| compound | case | theory | remark | isotropic ¹⁷O hyperfine coupling [MHz] | principal ¹⁷O hyperfine value (smallest in size) [MHz] | principal ¹⁷O hyperfine value (middle in size) [MHz] | principal ¹⁷O hyperfine value (largest in size) [MHz] |
|---|---|---|---|---|---|---|---|
| low-density a-InGaZnO4 model with ρ = 5.53 g·cm⁻³ | O atom (neighbours In at 2.06 Å (which has 5 O), In at 2.08 Å (5 O), In at 2.11 Å (5 O); 2.65 Å from the defect) at interstitial H (charge 0; as H on metal; nearest metals In at 2.1 Å, In at 2.7 Å, In at 2.8 Å, Zn at 3.0 Å and In at 3.4 Å) | r2SCAN meta-GGA | a learned potential made the glass; this form is never the stable one in HSE06 | -3.3 | 1.5 | 1.5 | -13.0 |